formula & symmetry & case & method & remark & result \\
\hline
diamond-cubic germanium & - & P_Ge-V_Ge complex, at the measured lattice, charge -1, atom: Ge with 3 Ge at 2.50 to 2.51 Å, 2.0 Å from the defect & r2SCAN & the ground state's spin is unsure & Bader charge of Ge (ground state) 0.04 e; change in the Bader charge of Ge (from the perfect crystal) 0.04 e \\
tungsten silicide & No. 139 & Ge substituting for W at the (110) stacking fault, fault vector 1/4[1-11] & r2SCAN & - & Bader charge of Ge (on the site nearest the fault plane) -0.08 e; distance from Ge to its nearest atom (on the site nearest the fault plane) 2.492 Å; Bader charge of Ge (far from the fault) 0.02 e; distance from Ge to its nearest atom (far from the fault) 2.659 Å; relaxation volume (far from the fault) 7.3 Å³ \\
periclase (magnesium monoxide) & - & Ge_Mg, charge 0, atom: Ge with 6 O at 2.23 to 2.24 Å, part of the defect & r2SCAN & - & Bader charge of Ge (ground state) 1.22 e \\
elemental tantalum & No. 229 & Ta-site Ge at the energy barrier top for 1/2[1-11] shear on (110) & r2SCAN & - & Bader charge of Ge (on the site nearest the fault plane) -1.11 e; distance from Ge to its nearest atom (on the site nearest the fault plane) 2.768 Å; Bader charge of Ge (far from the fault) -1.07 e; distance from Ge to its nearest atom (far from the fault) 2.868 Å; relaxation volume (far from the fault) -2.9 Å³ \\
α-quartz SiO2 & P3221 & F on O's site next to Ge on Si's site, charge -1, atom: Ge with 3 O at 1.79 to 1.81 Å and 1 Si at 2.50 Å, part of the defect & r2SCAN & - & Bader charge of Ge (ground state) 1.50 e \\
nickel monosilicide & No. 62 & interstitial Ge (Ge_i) diffusion, cell setting with b < a < c & r2SCAN & - & Bader charge of Ge (at the transition state) -0.40 e; magnetic moment of Ge (at the transition state) 0.0 μB; relaxation volume (at the transition state) 21.6 Å³; shortest Ge-Si distance (at the transition state) 2.30 Å; shortest Ge-Ni distance (at the transition state) 2.34 Å \\
GaN & P63mc & Ge on Ga's site at the prismatic stacking fault on (11-20), with a shift of 1/2[1-101], charge +1 & r2SCAN & - & Bader charge of Ge (on the site nearest the fault plane) 2.03 e; distance from Ge to its nearest atom (on the site nearest the fault plane) 1.861 Å; Bader charge of Ge (far from the fault) 2.07 e; distance from Ge to its nearest atom (far from the fault) 1.879 Å \\
bare NiAl (110) substrate & - & Ge atom (in GeH3; bonded to 3 H, and to 2 Ni of the surface) of reacted GeH4 (split into GeH3 (on Ni) and H (on Ni)), surface coverage 1.08 nm⁻² & r2SCAN on r2SCAN+rVV10 geometries & other products may be lower & Bader charge of Ge (ground state) 0.69 e; Bader charge of Ge (with the core hole, counting its charge) 0.50 e; adsorbate's gain of Bader electrons with the core hole (which overstates the charge transfer) 0.90 \\